DFT results

At the rev-vdW-DF2 level, SiN(C(CH$_{3}$)(NCH$_{3}$))(CH$_{3}$) on the CoSi$_{2}$(110) surface terminated by both Co and Si shows a shortest bond from adsorbate N to surface Co of 2.02 Å, a shortest bond from adsorbate Si to surface Co of 2.42 Å, a shortest bond from adsorbate Si to surface Si of 2.58 Å, a longest C-N bond length within the adsorbate of 1.47 Å, a C-C bond length within the adsorbate of 1.50 Å and a N-Si bond length within the adsorbate of 1.78 Å.